First-principles data

crystal & symmetry & case & theory & electron affinity [eV] \\
\hline
ZrSiO4 (zirconium(IV) silicate) & I-4m2 & (100) surface plane, 3.7 Å slab & HSE06@PBE & 3.0 \\
InGaP2 & P3m1 & (11-20) surface, 8.1 Å film & PBEsol & 3.8 \\